DFT results

HSE06 with r²SCAN's spin-orbit shift gives 1L-Mg(OH)2/1L-MgAl2S4 a calculated bandgap of MgAl2S4 of 3.02 eV and a calculated bandgap of Mg(OH)2 of 4.69 eV.
HSE06 with r²SCAN's spin-orbit shift predicts that WSeS on PtSSe has a calculated bandgap of PtSSe of 2.11 eV and a calculated bandgap of WSeS of 1.90 eV.
HSE06 with r²SCAN's spin-orbit shift predicts that 1L-BiOCl/1L-GaTe has a calculated bandgap of GaTe of 2.11 eV and a calculated bandgap of BiOCl of 3.51 eV.
HSE06 with r²SCAN's spin-orbit shift predicts that 1L-GeBi2Te4/1L-MoSi2N4 has a calculated bandgap of MoSi2N4 of 2.40 eV.
HSE06 with r²SCAN's spin-orbit shift predicts that 1L-AlOCl/1L-WTeSe has a calculated bandgap of WTeSe of 1.49 eV and a calculated bandgap of AlOCl of 7.51 eV.
HSE06 with r²SCAN's spin-orbit shift predicts that 1L-SnS/1L-MoTe2 has a calculated bandgap of MoTe2 of 1.37 eV and a calculated bandgap of SnS of 2.13 eV.
HSE06 with r²SCAN's spin-orbit shift gives 1L-MgBr2/1L-MoSTe a calculated bandgap of MoSTe of 1.49 eV and a calculated bandgap of MgBr2 of 5.90 eV.
HSE06 with r²SCAN's spin-orbit shift gives 1L-MoTe2/1L-GaS a calculated bandgap of GaS of 3.30 eV and a calculated bandgap of MoTe2 of 1.37 eV.
HSE06 with r²SCAN's spin-orbit shift gives 1L-MgI2/1L-MoSeTe a calculated bandgap of MoSeTe of 1.59 eV and a calculated bandgap of MgI2 of 4.25 eV.
HSE06 with r²SCAN's spin-orbit shift predicts that 1L-PtSe2/1L-PtTeSe has a calculated bandgap of PtTeSe of 1.13 eV and a calculated bandgap of PtSe2 of 1.74 eV.
HSE06 with r²SCAN's spin-orbit shift gives PtSeS on ZrS2 a calculated bandgap of ZrS2 of 1.98 eV and a calculated bandgap of PtSeS of 2.11 eV.
HSE06 with r²SCAN's spin-orbit shift gives BN on Cu2WS4 a calculated bandgap of Cu2WS4 of 2.48 eV and a calculated bandgap of BN of 5.65 eV.